Within PBEsol, AgSnSb (F-43m, no. 216) is found to have a theoretical E_gap of 0.00 eV. TaWSi2As2 (P4mm) was studied in PET-OMAD-S (machine-learned potential) (remark: without LO-TO splitting), where its highest optical phonon frequency at Γ equals 439 1/cm. MgCu5 (P-62m, no. 189) was studied in EAM (force field), where its K_0 equals 104 GPa. Within MACE-MPA-0 (machine-learned potential), CaPdAl6 (P4/mmm, no. 123) (-0.8% biaxial strain in the (001) plane) (remark: without LO-TO splitting) is found to have a highest optical phonon frequency at Γ of 363 1/cm. Pd3TeSe (R3, no. 146) was studied in HSE06, where its theoretical E_gap equals 0.00 eV. Within r2SCAN, AlB6N4P3 (R3m, no. 160) is found to have a lowest optical phonon frequency at Γ (imaginary shown as negative) of 109.2 1/cm. Within r2SCAN, Na4GaI2Cl3 (Cm) is found to have a formation energy from the elements of -1.60 eV per atom. Within PBEsol, Al2SSe2 (Imm2) is found to have a formation energy from the elements of -0.88 eV per atom. MgLaAgAu (R3m, no. 160) was studied in WC, where its mean density of states in a window of roughly ±0.2 eV centred on E_F equals 0.674 states/eV per atom and its mean magnitude of the group velocity on the Fermi surface equals 5.123 10⁵ m/s. Within r²SCAN+D3(BJ), GeTe2 (germanium ditelluride) (P21/c, no. 14) (at 6 GPa) is found to have a volume of 26.9 Å³ per atom. Sc2InYN4 (R3m, no. 160) was studied in PBEsol, where its lowest optical phonon frequency at Γ (imaginary shown as negative) equals 99.50 1/cm, its relative permittivity ε_r (electronic contribution, averaged over directions) equals 10.01, its lattice thermal conductivity at 300 K, averaged over x, y and z equals 8.802 W/m-K, its phonon thermal conductivity perpendicular to the c-axis at 300 K equals 10.47 W/m-K, its orientation-averaged phonon thermal conductivity at 300 K for isotopically pure material equals 8.807 W/m-K and its n_avg (long-wavelength limit, mean over directions) equals 3.164. Within HSE06, ZnNiGaAl (P4mm) is found to have a theoretical E_gap of 0.00 eV. PbHg2ZnS4 (I-42m, no. 121) was studied in r2SCAN, where its theoretical E_g (direct) equals 1.499 eV. ScTeH (P-6m2, no. 187) was studied in r2SCAN, where its formation energy from the elements equals -1.06 eV per atom. LiNa2BN2 (I4/mmm, no. 139) was studied in r2SCAN, where its density equals 1.908 g/cc, its mean nearest-neighbor separation equals 1.909 angstrom, its unit cell dimension a equals 3.837 angstrom, its cell parameter along the c axis equals 10.85 angstrom and its average distance from the Li site to its 20 nearest neighbors equals 3.082 angstrom. Within r2SCAN, AgAlSn (F-43m) (remark: doubtful: two programs disagree under PBEsol) is found to have an electrical resistivity at 300 K of 17.2 μΩ·cm.